Calculated properties

We ran DFT-r2SCAN on tetragonal RbSn₂Cl₅ in I4/mcm, no. 140 and found that its electronic permittivity by r2SCAN is 3.93.
We ran DFT-r2SCAN on tetragonal Mg₂CdIn in P4/mmm, no. 123 and found that its phonon-limited resistivity at 300 K along the best direction in r2SCAN is 5.52 μΩ cm, its ratio of the highest to the lowest resistivity by direction in r2SCAN is 1.06, its phonon-limited resistivity at 77 K by Ziman's formula in r2SCAN is 1.12 μΩ cm, its Drude lifetime of the electrons at 300 K in r2SCAN is 10.6 fs, its plasma energy in r2SCAN is 9.08 eV and its resistivity at 300 K of a square wire 8 nm wide in r2SCAN is 11.6 μΩ cm.
When CdGeO3 (diopside type, C2/c) is measured, the density is 5.7 g/cm³ (direct density measurement). We ran DFT-HSE06 on CdGeO3 ilmenite in R-3 and found that its calculated least direct gap is 3.54 eV, its density is 6.85 g/cm³ and its energy above competing phases is 24 meV/atom.
We ran PBEsol, with HSE06's band energies on trigonal Pb₂SeBr₂ in P3̄m1, no. 164 (carriers: electrons) and found that its acoustic phonons' share of the electrons' resistance is 0.0 % and its electrons' density-of-states mass on HSE06's bands is 0.41 mₑ.